With HSE12s, we obtain for intermetallic La2RuPd (space group P4/mmm, tetragonal) an average DOS within approximately ±0.2 eV of the Fermi level of 0.266 states/eV per atom.
Calculations on SrCaPb2TeSe3 (space group Pm, monoclinic) with PET-OMat-S (machine-learned potential) yield a B0 of 42 GPa.
With DFT (r2SCAN), we obtain for LiIrBi2O6 (lithium iridium bismuth oxide) (space group R3, rhombohedral) a formation energy from the elements of -1.26 eV/atom.
Calculations on intermetallic Hg2GaAl (space group C2/m, monoclinic) with DFT (LDA) (remark: doubtful) yield a ⟨vF⟩ of 12.05 10⁵ m/s.
With PET-OMAD-S (machine-learned potential), we obtain for disilver selenide (Ag2Se) (space group Pnma, orthorhombic) (remark: without LO-TO splitting) a highest-frequency Γ mode without LO–TO splitting of 170 cm^-1.
With r2SCAN+D3(BJ), we obtain for Be2Zn2Se3S (space group Cm, monoclinic) a lowest Γ-point phonon frequency excluding acoustic modes (imaginary reported as negative) of 65.55 cm^-1, an orientationally averaged electronic relative permittivity εr,∞ of 5.811 and a polarization-averaged long-wavelength refractive index of 2.411.
Calculations on CaAlNO (space group Pmc2_1, orthorhombic) with AM05 yield a directional harmonic mean hole mass ⟨1/mh*⟩⁻¹ of 1.198 m_e.
Calculations on intermetallic PtAu4 (space group I4/m, tetragonal) with vdW-DF yield a volume per atom of 18.4 A^3/atom.
Calculations on CsScCdBr6 (cesium scandium cadmium bromide) (space group P312, trigonal) with hybrid DFT (HSE06) yield a lattice parameter a of 7.105 Å, a lattice parameter c of 8.165 Å, a theoretical density of 3.580 g/cm3 and an average nearest-neighbor distance of 2.789 Å.
With WC, we obtain for intermetallic FePt2Zn (space group P4/mmm, tetragonal) a net magnetization of 0.88 Bohr magnetons per atom.
Calculations on YGaAl2N4 (space group Pmm2) (on the lattice of ScGaAl2N4) with hybrid DFT (HSE06) yield a calculated minimum direct band gap of 3.719 eV.
Calculations on In5GaAs3P3 (space group P3m1, trigonal) with PET-MAD-S 1.6 (machine-learned potential) yield a lowest Γ-point phonon frequency excluding acoustic modes (imaginary reported as negative) of 31.59 cm^-1, an average κL at 300 K of 18.68 W/(m K), a phonon thermal conductivity perpendicular to the c-axis at 300 K of 19.86 W/(m K), a phonon thermal conductivity along the c-axis at 300 K of 16.31 W/(m K) and an orientation-averaged phonon thermal conductivity at 300 K for isotopically pure material of 18.76 W/(m K).